First-principles data

When the (001) surface of MgNb2S4 [Pnnm] (5.0 Å film) is calculated with r2SCAN, the mean NN distance is 2.395 angstrom, the height difference between the highest and lowest nuclei in the film is 4.291 angstrom and the separation of the closest pair of atoms is 2.338 angstrom.
We ran r2SCAN on the (100) surface of SrIr2Si2 [P4/nmm] (8.3 Å film) and found that its mean NN distance is 2.542 angstrom, its height difference between the highest and lowest nuclei in the film is 6.619 angstrom and its separation of the closest pair of atoms is 2.352 angstrom.
When Pb6S2SeTe3(010) [No. 12] (13.2 Å thick film) is calculated with r2SCAN, the mean NN distance is 2.875 angstrom, the height difference between the highest and lowest nuclei in the film is 11.59 angstrom and the separation of the closest pair of atoms is 2.775 angstrom.
When CuOSSc(100) [No. 129] (14.4 Å thick film) is calculated with HSE06, the mean NN distance is 2.139 angstrom, the height difference between the highest and lowest nuclei in the film is 13.22 angstrom and the separation of the closest pair of atoms is 1.963 angstrom.
When CuNi3(110) [No. 123] (3.5 Å thick film) is calculated with r2SCAN, the mean NN distance is 2.369 angstrom, the height difference between the highest and lowest nuclei in the film is 1.773 angstrom and the separation of the closest pair of atoms is 2.338 angstrom.
When the (11-20) surface of CsHgInCl6 [P312] (13.5 Å film) is calculated with HSE06, the mean NN distance is 2.558 angstrom, the height difference between the highest and lowest nuclei in the film is 13.59 angstrom and the separation of the closest pair of atoms is 2.333 angstrom.
When La3Sb(111) [No. 221] (8.5 Å thick film) is calculated with r2SCAN, the mean NN distance is 3.409 angstrom, the height difference between the highest and lowest nuclei in the film is 5.741 angstrom and the separation of the closest pair of atoms is 3.335 angstrom.
When a slab cut parallel to the (010) plane of Co5CuPt6 (~11 Å thick ({110} of the parent tetragonal lattice), outermost Co replaced by Ir) is calculated with PBEsol, the mean NN distance is 2.597 angstrom, the thickness between the outermost atoms is 9.643 angstrom and the substituent–host nearest-neighbor distance in the film is 2.573 angstrom.
When a slab cut parallel to the (110) plane of Au2La8Pt (roughly 10 angstroms thick, using the ordered phase's crystallographic axes, outermost lanthanum atoms replaced by yttrium) is calculated with PBEsol, the mean NN distance is 2.939 angstrom, the thickness between the outermost atoms is 9.102 angstrom and the substituent–host nearest-neighbor distance in the film is 2.714 angstrom.
We ran r2SCAN on Au2ScZn(110) [No. 225] (6.9 Å thick film) and found that its mean NN distance is 2.773 angstrom, its height difference between the highest and lowest nuclei in the film is 4.654 angstrom and its separation of the closest pair of atoms is 2.760 angstrom.
We ran HSE06 on CdO2Zn(100) [No. 33] (11.8 Å thick film) and found that its mean NN distance is 1.978 angstrom, its height difference between the highest and lowest nuclei in the film is 9.975 angstrom and its separation of the closest pair of atoms is 1.845 angstrom.
We ran PBEsol on the (010) surface of FeB4 [Pnnm] (5.3 Å film) and found that its mean NN distance is 1.729 angstrom, its height difference between the highest and lowest nuclei in the film is 4.638 angstrom and its separation of the closest pair of atoms is 1.620 angstrom.
When the (110) surface of MgZrNi2Bi2 [I-42d] (6.6 Å film) is calculated with r2SCAN, the mean NN distance is 2.604 angstrom, the height difference between the highest and lowest nuclei in the film is 4.833 angstrom and the separation of the closest pair of atoms is 2.472 angstrom.
We ran r2SCAN on the (10-10) surface of YPd2Sn [P63/mmc] (11.8 Å film) and found that its mean NN distance is 2.727 angstrom, its height difference between the highest and lowest nuclei in the film is 10.20 angstrom and its separation of the closest pair of atoms is 2.638 angstrom.
We ran r2SCAN on SeTi(110) [No. 62] (9.0 Å thick film) and found that its mean NN distance is 2.512 angstrom, its height difference between the highest and lowest nuclei in the film is 9.160 angstrom and its separation of the closest pair of atoms is 2.440 angstrom.
When Mg2PdSc(110) [No. 216] (7.1 Å thick film) is calculated with r2SCAN, the mean NN distance is 2.755 angstrom, the height difference between the highest and lowest nuclei in the film is 5.985 angstrom and the separation of the closest pair of atoms is 2.669 angstrom.
We ran r2SCAN on B2BaRh2(101) [No. 139] (7.3 Å thick film) and found that its mean NN distance is 2.289 angstrom, its height difference between the highest and lowest nuclei in the film is 5.763 angstrom and its separation of the closest pair of atoms is 2.028 angstrom.
We ran HSE06 on Br2ClCs3(10-10) [No. 164] (8.7 Å thick film) and found that its mean NN distance is 3.371 angstrom, its height difference between the highest and lowest nuclei in the film is 7.146 angstrom and its separation of the closest pair of atoms is 3.250 angstrom.
We ran r2SCAN on the (110) surface of Ca4AgCuN2 [Amm2] (5.7 Å film) and found that its mean NN distance is 2.265 angstrom, its height difference between the highest and lowest nuclei in the film is 4.067 angstrom and its separation of the closest pair of atoms is 1.878 angstrom.
When a sheet of AsP3 [Pm] (2 layers) is calculated with r²SCAN+D3(BJ), the mean NN distance is 2.273 angstrom, the thickness between the outermost atoms is 6.145 angstrom and the mean spacing of neighbouring layers is 4.809 angstrom.
When AgCl(11-20) [No. 160] (10.4 Å thick film) is calculated with PBEsol, the mean NN distance is 2.465 angstrom, the height difference between the highest and lowest nuclei in the film is 9.095 angstrom and the separation of the closest pair of atoms is 2.430 angstrom.
We ran r2SCAN on the (110) surface of Ti2CrZn [P4/mmm] (10.8 Å film) and found that its mean NN distance is 2.562 angstrom, its height difference between the highest and lowest nuclei in the film is 8.644 angstrom and its separation of the closest pair of atoms is 2.458 angstrom.
We ran PBEsol on a (001) film of Au4Cu2Zn3 (about 12 Å thick (on the ordered crystal's own axes), with Cd for the outermost Au) and found that its mean NN distance is 2.608 angstrom, its thickness between the outermost atoms is 10.16 angstrom and its substituent–host nearest-neighbor distance in the film is 2.705 angstrom.
When Al5MgSc4(101) [No. 123] (9.3 Å thick film) is calculated with r2SCAN, the mean NN distance is 2.891 angstrom, the height difference between the highest and lowest nuclei in the film is 9.029 angstrom and the separation of the closest pair of atoms is 2.854 angstrom.